{"compound": "bismuth sulfochloride", "space_group": "P3m1", "system": "at the lattice parameters of BiSBr", "method": "HSE06+D3", "lowest Γ-point phonon frequency excluding acoustic modes (imaginary reported as negative) [cm⁻¹]": 87.60}
{"compound": "AgPtZrMg", "space_group": "F-43m", "method": "HSE06", "lowest Γ-point phonon frequency excluding acoustic modes (imaginary reported as negative) [cm⁻¹]": 65.94}
{"compound": "manganese hexafluorotitanate", "space_group": "Fm-3m", "method": "PBEsol", "remark": "doubtful: two programs disagree under PBEsol", "lowest Γ-point phonon frequency excluding acoustic modes (imaginary reported as negative) [cm⁻¹]": -26.69}
{"compound": "In5NP2As2", "space_group": "R3m", "method": "PBEsol", "lowest Γ-point phonon frequency excluding acoustic modes (imaginary reported as negative) [cm⁻¹]": 31.07}
{"compound": "Cd2Ba2O2SeTe", "space_group": "P3m1", "method": "PBEsol", "lowest Γ-point phonon frequency excluding acoustic modes (imaginary reported as negative) [cm⁻¹]": 38.14}
{"compound": "Rh4TiHf3Sb4", "space_group": "P-43m", "method": "PBEsol", "lowest Γ-point phonon frequency excluding acoustic modes (imaginary reported as negative) [cm⁻¹]": 104.8, "birefringence (ne − no)": 0.000}
{"compound": "GaB2P3", "space_group": "P3m1", "system": "-1.6% biaxial strain parallel to (0001)", "method": "r2SCAN", "lowest Γ-point phonon frequency excluding acoustic modes (imaginary reported as negative) [cm⁻¹]": 112.9}
{"compound": "YCa2S3", "space_group": "P-3m1", "system": "uniaxial [0001] strain of +1.5%", "method": "r2SCAN", "lowest Γ-point phonon frequency excluding acoustic modes (imaginary reported as negative) [cm⁻¹]": 116.9}
{"compound": "MgSrS2O8", "space_group": "R-3", "system": "+1.5% biaxial strain parallel to (0001)", "method": "MACE-MPA-0 (machine-learned potential)", "lowest Γ-point phonon frequency excluding acoustic modes (imaginary reported as negative) [cm⁻¹]": 28.76}
{"compound": "CdMgSSe", "space_group": "P3m1", "system": "at a pressure of 3 GPa", "method": "r2SCAN", "lowest Γ-point phonon frequency excluding acoustic modes (imaginary reported as negative) [cm⁻¹]": 25.07, "average high-frequency dielectric constant": 4.824, "n_avg (long-wavelength limit, mean over directions)": 2.196}
{"compound": "AcSCl", "space_group": "F-43m", "system": "-1% biaxial strain parallel to (111)", "method": "HSE12", "lowest Γ-point phonon frequency excluding acoustic modes (imaginary reported as negative) [cm⁻¹]": 152.0}
{"compound": "bismuth oxyselenide", "space_group": "I4/mmm", "system": "under +4.5% shear between [001] and [110]", "method": "PBEsol", "lowest Γ-point phonon frequency excluding acoustic modes (imaginary reported as negative) [cm⁻¹]": 50.21}
{"compound": "RbCsHCl", "space_group": "R3m", "method": "WC", "lowest Γ-point phonon frequency excluding acoustic modes (imaginary reported as negative) [cm⁻¹]": 50.10}
{"compound": "InIrZrMg", "space_group": "F-43m", "system": "+3% strain along the [110] axis, no transverse cell relaxation", "method": "r2SCAN", "lowest Γ-point phonon frequency excluding acoustic modes (imaginary reported as negative) [cm⁻¹]": 109.0, "average high-frequency dielectric constant": 19.25, "n_avg (long-wavelength limit, mean over directions)": 4.388}
{"compound": "BiLaNa2TeS3", "space_group": "Pm", "method": "r2SCAN", "lowest Γ-point phonon frequency excluding acoustic modes (imaginary reported as negative) [cm⁻¹]": 49.20, "average high-frequency dielectric constant": 6.712, "n_avg (long-wavelength limit, mean over directions)": 2.591}
{"compound": "bismuth chromite", "space_group": "R-3c", "method": "r2SCAN", "remark": "not the ground state", "lowest Γ-point phonon frequency excluding acoustic modes (imaginary reported as negative) [cm⁻¹]": -136.0}
{"compound": "PdLaSi", "space_group": "I41md", "system": "uniaxial [110] strain of +2.25%", "method": "r2SCAN", "lowest Γ-point phonon frequency excluding acoustic modes (imaginary reported as negative) [cm⁻¹]": 70.81}
{"compound": "Pd2Ti", "space_group": "I4/mmm", "method": "N12", "lowest Γ-point phonon frequency excluding acoustic modes (imaginary reported as negative) [cm⁻¹]": 141.1}
{"compound": "lanthanum arsenate", "space_group": "I41/amd", "method": "r2SCAN", "lowest Γ-point phonon frequency excluding acoustic modes (imaginary reported as negative) [cm⁻¹]": 88.55}
{"compound": "lead titanate", "space_group": "Pm-3m", "system": "at the lattice parameters of PbWO3", "method": "HSE12", "lowest Γ-point phonon frequency excluding acoustic modes (imaginary reported as negative) [cm⁻¹]": -258.3}
{"compound": "Ta3W", "space_group": "Cmmm", "method": "GAM", "lowest Γ-point phonon frequency excluding acoustic modes (imaginary reported as negative) [cm⁻¹]": 69.70}
{"compound": "Y2AgSi", "space_group": "Amm2", "method": "HSE06", "lowest Γ-point phonon frequency excluding acoustic modes (imaginary reported as negative) [cm⁻¹]": 110.1}
{"compound": "Zn2Hg2CdTe5", "space_group": "R3m", "method": "SevenNet-0 (machine-learned potential)", "lowest Γ-point phonon frequency excluding acoustic modes (imaginary reported as negative) [cm⁻¹]": 17.68}
{"compound": "Ca2Rh3In", "space_group": "R-3m", "method": "PET-OMat-S (machine-learned potential)", "lowest Γ-point phonon frequency excluding acoustic modes (imaginary reported as negative) [cm⁻¹]": 61.79}
{"compound": "GaIn3Se2S2", "space_group": "R3m", "method": "optB88-vdW", "lowest Γ-point phonon frequency excluding acoustic modes (imaginary reported as negative) [cm⁻¹]": 18.34}
{"compound": "Ga2LaBaGe2", "space_group": "P-3m1", "method": "PET-OMat-S (machine-learned potential)", "lowest Γ-point phonon frequency excluding acoustic modes (imaginary reported as negative) [cm⁻¹]": 80.16}
{"compound": "NbIrCoAl", "space_group": "F-43m", "method": "r2SCAN", "lowest Γ-point phonon frequency excluding acoustic modes (imaginary reported as negative) [cm⁻¹]": 175.3}
{"compound": "Sn2AlGaNi4", "space_group": "Pmmm", "method": "r2SCAN", "lowest Γ-point phonon frequency excluding acoustic modes (imaginary reported as negative) [cm⁻¹]": 29.72}
{"compound": "AgGaSSe", "space_group": "C2/m", "method": "rVV10", "lowest Γ-point phonon frequency excluding acoustic modes (imaginary reported as negative) [cm⁻¹]": 18.39}
{"compound": "ZnSr3O4", "space_group": "I-42m", "method": "SevenNet-0 (machine-learned potential)", "lowest Γ-point phonon frequency excluding acoustic modes (imaginary reported as negative) [cm⁻¹]": 113.9}
{"compound": "Ag2SbGaO4", "space_group": "P-3m1", "method": "HSE06", "lowest Γ-point phonon frequency excluding acoustic modes (imaginary reported as negative) [cm⁻¹]": -95.47}
{"compound": "ScTi2N3", "space_group": "Immm", "method": "PET-MAD-S 1.6 (machine-learned potential)", "lowest Γ-point phonon frequency excluding acoustic modes (imaginary reported as negative) [cm⁻¹]": 225.3}